Simulation summary

the gas-phase ligand exchange Ti(N(CH3)2)4 + SiH(CH3)3 → TiH(N(CH3)2)3 + Si(CH3)3(N(CH3)2) / transition-state theory with Eckart tunneling on ωB97M-V//ωB97X-D3(BJ) (remark: not checked against measurements; a lower saddle may exist) / log10 of the reaction probability per collision (100 °C, high-pressure limit): -17.7 / log10 of the reaction probability per collision (200 °C, high-pressure limit): -15.5 / log10 of the reaction probability per collision (300 °C, high-pressure limit): -14.1 / log10 of the reaction probability per collision (400 °C, high-pressure limit): -13.1
the gas-phase ligand exchange W(CH3)6 + SiH3N(CH3)2 → W(N(CH3)2)(CH3)5 + SiH3CH3 / transition-state theory with Eckart tunneling on ωB97M-V//ωB97X-D3(BJ) (remark: not checked against measurements) / log10 of the reaction probability per collision (100 °C, high-pressure limit): -29.4 / log10 of the reaction probability per collision (200 °C, high-pressure limit): -25.2 / log10 of the reaction probability per collision (300 °C, high-pressure limit): -22.4 / log10 of the reaction probability per collision (400 °C, high-pressure limit): -20.4